Calculated properties

formula; space group; case; method; result
MgNb2N3; P63/mcm; (11-22) surface; r²SCAN; surface energy 2.42 J/m2
(01-12) Hf2Mn3Ta surface; P-3m1; treated as non-magnetic; PBEsol; surface energy 2.76 J/m2
spinel zinc rhodium oxide; -; -; r²SCAN; "ρ_calc 7.20 g/cc; energy relative to competing phases -37 meV/atom; cohesive energy 4.53 eV per atom"
cesium tetratitanate; C2/m; -; HSE06; "calculated minimum direct band gap 4.84 eV; calculated band gap with SOC 4.74 eV"